First-principles data

[rev-vdW-DF2] Rh(cod)Cp adsorbed on Rh(211) precovered with 7.9 NH per nm², 1.78 nm² cell, cod: 1,5-cyclooctadiene (remark: this method missed its lab check on clean surfaces; it binds differently on the clean surface): ΔΔE_ads vs. clean surface (positive = weaker binding) = 2.15 eV
[HISS] interstitial O near the interface of amorphous Al2O3 on amorphous InGa3Zn2O8, 3.6 Å into the amorphous Al2O3 from interface 1, bonded to 1 Al + 1 O at charge +1, bonded to 4 Al at charge -2 (remark: one site in one model; shallow levels aren't counted): q(EF = E_VBM), a-InGa3Zn2O8 = 1 e, stable charge state with the Fermi level at the conduction band minimum of a-InGa3Zn2O8 = -2 e
[r²SCAN] cadmium telluride (CdTe), rhenium substitutional on cadmium, total magnetization (μB): 1 for q = +2, 0 for q = +1 (remark: such values missed their lab check): 0 K emission peak width (FWHM) for capture of a CBM electron by the +2 charge state = 0.11 eV
[LAK on r2SCAN geometries] amorphous In-Zn oxide (In:Zn = 1:1), O atom (bonded to 3 In and 1 Zn at 1.93 to 2.32 Å), defect-free, quenched sample 7 (remark: such values missed their lab check; a learned potential made the glass): nuclear quadrupole coupling constant C_Q of ¹⁷O = -1.45 MHz